crystal, space group, case, functional, result
LaAgF4, R-3m, "(11-20) surface, 8.3 Å film", PBEsol+D3(BJ), surface energy per unit area 0.76 J m-2
ordered Hf₀.₅Zr₀.₅O₂, #88, "neutral hafnium monovacancy, 24-atom simulation cell", PBEsol, average outward displacement of the defect's nearest neighbors 0.282 Å; maximum host-atom displacement Δr_max 0.375 Å
TiSnSe₄, #10, "nanosheet, 1 ML", rVV10, E_f -0.53 eV atom⁻¹
Sn₂GeSe₆, #12, "nanosheet, 2 ML", r²SCAN+D3(BJ), calculated band gap Eg 0.59 eV